First-principles data

* ordered Hf0.2Zr0.8C (C2/m, monoclinic), neutral V_Zr defect (site 2 of 2), 30-atom cell, from the pure elements: DFT-HSE06 (remark: doubtful: it includes the strain energy of another functional's geometry) defect formation enthalpy ΔH_f 10.90 eV
* GaAgBr2I2 (P1, triclinic), neutral He_i defect, 30-atom cell, from the pure elements: DFT-PBEsol defect formation enthalpy ΔH_f 0.20 eV
* Cu3Pt4W (C2/m, monoclinic), neutral V_Pt defect, 32-atom cell, from the pure elements: DFT-r2SCAN defect formation enthalpy ΔH_f 2.27 eV
* Hf4GePN2 (P-6m2, hexagonal), neutral V_P defect, 32-atom cell, from the pure elements: DFT-HSE06 (remark: doubtful: it includes the strain energy of another functional's geometry) defect formation enthalpy ΔH_f 3.39 eV
* Na2TlPS4 (I-42m), neutral Na vacancy, 32-atom cell, from the pure elements: DFT-HSE06 (remark: doubtful: it includes the strain energy of another functional's geometry) defect formation enthalpy ΔH_f 3.51 eV
* CuAg3Pd12 (P4/mmm, tetragonal), neutral V_Ag defect (site 2 of 2), 32-atom cell, from the pure elements: r²SCAN+D3(BJ)-ATM defect formation enthalpy ΔH_f 1.60 eV
* Hf3Si2 (P4/mbm, tetragonal), neutral Hf_i defect, 30-atom cell, Hf-rich: TM (remark: doubtful: it includes the strain energy of another functional's geometry) defect formation enthalpy ΔH_f 5.52 eV
* ZnPd14Sc (P4/mmm, tetragonal), neutral V_Pd defect (site 2 of 5), 32-atom cell, from the pure elements: SevenNet-0 (machine-learned potential) defect formation enthalpy ΔH_f 0.87 eV
* ordered Ba0.25Sr0.75S (Cmmm, orthorhombic), neutral Ba_Sr defect (site 2 of 2), 48-atom cell, from the pure elements: MACE-MPA-0 (machine-learned potential) defect formation enthalpy ΔH_f 0.15 eV
* ordered LaIr2Sb0.5As1.5 (P-4m2, tetragonal), neutral Sb_As defect (5-fold site), 30-atom cell, from the pure elements: DFT-HSE06 (remark: doubtful: it includes the strain energy of another functional's geometry) defect formation enthalpy ΔH_f 0.18 eV
* TaMo7 (P4/mmm), neutral Ta vacancy, 32-atom cell, Ta-rich: DFT-HSE06 (remark: doubtful: it includes the strain energy of another functional's geometry) defect formation enthalpy ΔH_f 4.81 eV
* Ni2PdIrSi2 (P4mm, tetragonal), neutral Pd_Ir defect, 24-atom cell, from the pure elements: DFT-PBEsol defect formation enthalpy ΔH_f -0.70 eV
* ordered K1.5Na0.5ZnSn (Pm, monoclinic), neutral V_K defect (site 3 of 3), 32-atom cell, from the pure elements: r²SCAN+D3(BJ)-ATM defect formation enthalpy ΔH_f 1.33 eV
* AuPd2La5 (I4/mcm, tetragonal), neutral V_La defect (12-fold site), 32-atom cell, from the pure elements: DFT-r2SCAN defect formation enthalpy ΔH_f 1.24 eV
* Hf2TiS2Se4 (P-3m1), neutral S vacancy, 36-atom cell, from the pure elements: r²SCAN+D3(BJ) defect formation enthalpy ΔH_f 2.56 eV
* Al2GaP2As (Cm, monoclinic), neutral Cu_i defect, 36-atom cell, from the pure elements: r²SCAN+rVV10 (remark: doubtful: it includes the strain energy of another functional's geometry) defect formation enthalpy ΔH_f 2.16 eV
* Ir2RhAl3 (P4/mmm), neutral Ir vacancy, 24-atom cell, from the pure elements: r²SCAN+SOC defect formation enthalpy ΔH_f 1.86 eV
* AuBe5-type Ni5U, neutral H_i defect, 24-atom cell, Ni-rich: SevenNet-l3i5 (machine-learned potential) defect formation enthalpy ΔH_f -0.03 eV
* Ge3Si (I-42d), neutral Si interstitial, 64-atom cell, Ge-rich: r²SCAN+SOC (remark: doubtful: it includes the strain energy of another functional's geometry) defect formation enthalpy ΔH_f 4.47 eV
* InGaPAs (P2), neutral In-on-As antisite (site 2 of 2), 24-atom cell, from the pure elements: DFT-PBEsol (remark: doubtful) defect formation enthalpy ΔH_f 1.98 eV
* AlZr4C2Sb (P-6m2, hexagonal), neutral Al_Sb defect, 32-atom cell, from the pure elements: PET-OMat-S (machine-learned potential) defect formation enthalpy ΔH_f 0.00 eV
* MgCu4Sn-type Ni4YMg, neutral V_Mg defect, 24-atom cell, from the pure elements: rVV10 defect formation enthalpy ΔH_f 1.34 eV
* ordered HfSe1.5Te0.5 (C2/m, monoclinic), neutral V_Se defect (site 1 of 3), 24-atom cell, from the pure elements: r²SCAN+D3(BJ) defect formation enthalpy ΔH_f 4.30 eV
* Al2CuZr (P4/mmm, tetragonal), neutral C_i defect, 32-atom cell, from the pure elements: DFT-HSE06 (remark: doubtful: it includes the strain energy of another functional's geometry) defect formation enthalpy ΔH_f 0.75 eV